| Formula | Case | Theory | Remark | Standard deviation σ of the entire In, Ga and H hyperfine pattern in ESR [mT] | rms EPR linewidth ΔB_rms (whole pattern, In, Ga and H hyperfine structure, top-contributing nucleus left out) [mT] | Spin-density participation ratio normalised to a cell of about 170 atoms |
|---|---|---|---|---|---|---|
| a-InGaZnO4 model prepared by cooling at 3 K/ps | O vacancy (charge +1; the missing O was bonded to 3 Ga; nearest metals Ga at 1.8 Å, Ga at 2.0 Å, Ga at 2.4 Å, Ga at 2.8 Å and Zn at 3.4 Å) | LAK on r2SCAN geometries | not checked against measurements; a learned potential made the glass; this form is never the stable one in HSE06 | 62.5 | 7.1 | 0.047 |